Compound  Symmetry  System  Functional  Remark  Result
silicon (001) (clean, 2x1 reconstruction)  -  band of the antisymmetric C-H stretch of CH3 bonded to Si (2 modes per cell) at the reacting site after the step SiH3CH3(g) → SiH2CH3* + H* (at the two atoms of one dimer (bare Si and bare Si)), 2.4 nm² per periodic cell  r2SCAN+rVV10  the product may have lower forms  bond length averaged over the stretching bonds 1.093 Å; interatomic force constant along the bond axis, from the Cartesian Hessian 30.4 eV/Å²
Os2Al3  I4/mmm  antisite mixing between the sublattices, long-range order parameter 0.00, where 1 is ordered and 0 random, begun with parallel moments  LDA on PBEsol geometries  the lattice partly rebuilt itself on relaxing; a cell changed shape, which a film might not allow  density of states at the Fermi level 0.45 states/(eV atom); total energy per atom referenced to the perfect lattice 0.308 eV/atom
hydroxyl-terminated α-Al2O3(0001), 15.3 bridging OH per nm²  -  reaction O-H* + Mo(NtBu)2(NMe2)2 → O-Mo(NtBu)2(NMe2)* + HNMe2 (first ligand exchange), in-plane supercell area 1.37 nm²  transition-state theory on rev-vdW-DF2//r2SCAN+rVV10  r2SCAN+rVV10 missed its lab check on barriers  log10 k (s⁻¹) for barrier crossing from the adsorbed state, 100 °C 2.4; log10 k (s⁻¹) for barrier crossing from the adsorbed state, 200 °C 4.3; log10 k (s⁻¹) for barrier crossing from the adsorbed state, 300 °C 5.5; log10 k (s⁻¹) for barrier crossing from the adsorbed state, 400 °C 6.4
bare, unpassivated (-111) surface of the monoclinic polymorph of HfO2  -  surface Hf atom (bonded to 6 O, and to O of the adsorbate; 0.8 Å below the adsorbate-free surface's top heavy atom; one of 2 alike) beside reacted hexafluoroacetylacetone (enol) (split into C5HF6O2 (on Hf) and H (on O)), surface concentration Γ = 0.76 nm⁻²  PBEsol ΔSCF on r2SCAN+rVV10 geometries  its lab check passed, but had no case like this; other products may be lower; less sure for a transition metal in a compound  hafnium 4f7/2 core-electron binding energy shift (ΔCEBE) from the same level in the substrate -0.14 eV